With DFT-r2SCAN, we obtain for a neutral missing Sc atom (v_Sc) (site 3 of 3) in Sc5NO5 (space group C2/m, #12) (33 atoms/cell) an average outward displacement of the defect's nearest neighbors of 0.135 Å and a max. displacement of host atoms of 0.250 Å.
Calculations on a neutral As vacancy in CuCoAs (space group P4/nmm) (24-atom cell) with DFT-PBEsol yield an average outward displacement of the defect's nearest neighbors of -0.286 Å and a max. displacement of host atoms of 0.714 Å.